First-principles data

TlIn2IO8 (space group Cmmm) was studied in r2SCAN, where its enthalpy of formation equals -1.0 eV atom⁻¹.

Within r2SCAN, cubic magnesium nickel phosphide Mg$_{2}$Ni$_{21}$P$_{6}$ (space group Fm$\bar{3}$m) is found to have an enthalpy of formation of -0.4 eV atom⁻¹.